First-principles data

* Au2TiAl (space group Fm-3m), (311) surface: DFT-r2SCAN specific surface energy 1.36 J m-2
* tetragonal Ni5Fe4 (301) (space group I4/mmm): the study of adsorption in BEEF-vdW (on RPBE's structures) standard deviation of the hydrogen adsorption energy over the BEEF-vdW ensemble 0.08 eV, standard deviation of the sulfur adsorption energy over the BEEF-vdW ensemble 0.13 eV, σ_BEEF-vdW(ΔE_ads(H) − ΔE_ads(S)) 0.12 eV
* monoclinic NaScS2O8 (space group C2/m): DFT-HSE06 calculated band gap Eg 6.18 eV
* tetragonal Cd4HgTe5 (space group I-4m2): DFT-r2SCAN ε∞ (r2SCAN) 8.47